- monoclinic GeHgS (No. 11): r2SCAN+rVV10 volume 24.3 Å³ per atom
- scheelite-type CaF4Zn: r²SCAN shear modulus 18 GPa, Young's modulus 51 GPa
- monoclinic Pd-Au compound Pd3Au7 (No. 12): r²SCAN net moment 0.00 μB per atom
- Ti2TaGe2 (P4/mbm): r²SCAN volume 16.0 Å³ per atom
- rhombohedral nickel fluoride NiF3 (No. 148): classical Monte Carlo in a field (on HSE06's couplings and r2SCAN+U's moments) peak entropy change in 5 T per volume 40 mJ/(cm³ K), peak entropy change in 5 T 8.9 J/(kg K)
- full-Heusler AuBiSr2: r²SCAN energy of formation -0.98 eV per atom
- hexagonal Li-Ir compound LiIr3 (No. 194): r²SCAN density 17.97 g/cm³, energy above competing phases 230 meV/atom, cohesive energy 5.71 eV/atom, states at Fermi level 0.90 per eV per atom
- tetragonal silver zinc tin sulfide Ag2ZnSnS4 (No. 121): r2SCAN+rVV10 shear modulus 17 GPa, Young's modulus 46 GPa
- orthorhombic barium magnesium phosphide Ba2MgP2 (No. 36): HSE06 computed band gap 1.57 eV
- pyrochlore Gd2O7Sn2: r²SCAN largest altermagnetic splitting 0.22 eV, mean altermagnetic splitting 0.032 eV, lead of the best altermagnetic order over the best other 0.0 meV per magnetic atom
- ScTaC (Pmmn): r²SCAN computed band gap 0.00 eV
- hexagonal rubidium magnesium iodide RbMgI3(10-10) (No. 194): r2SCAN+rVV10 ionization potential 5.59 eV
- orthorhombic BaGe2O5 (No. 64): r²SCAN density 6.13 g/cm³, energy above competing phases 29 meV/atom, cohesive energy 5.24 eV/atom
- CaPbTe2 (P4/mmm): AFQMC on cohesion (against r2SCAN+rVV10) correction by AFQMC to the cohesive energy -0.16 eV per atom
- orthorhombic yttrium manganese oxide Y3MnO7 (No. 38): r²SCAN largest atomic moment 1.90 μB, magnetisation 0.17 T, lead of parallel spins over the best other order 3 meV per magnetic atom
- Sm3FeAlS7 (P63), (10-10) surface: r²SCAN (remark: 4f levels left out) ionization potential 4.97 eV